Within SevenNet-0 (machine-learned potential), BaMn<sub>2</sub>BiAs (space group #107) (remark: not the ground state) is found to have a mean atomic volume of 23.8 Å³/atom.
Within PET-MAD-S 1.6 (machine-learned potential), CdPb<sub>3</sub>Se<sub>3</sub>Te (space group #160) is found to have an elastic modulus C<sub>44</sub> of 11.24 GPa, a Poisson's ratio from the Hill-averaged bulk and shear moduli of 0.340, a v<sub>L</sub> (polycrystal) of 2.215 km s⁻¹, a transverse acoustic velocity v<sub>T</sub> in polycrystalline form of 1.091 km s⁻¹ and a Debye temperature from elastic constants of 113.9 K.